GeO2 [Pnma] was studied in r²SCAN, where its binding energy of a hydrogen-like donor equals 53.2 meV, its orbital radius of a hydrogen-like donor equals 13.6 Å and its static permittivity that screens a point charge equals 9.9.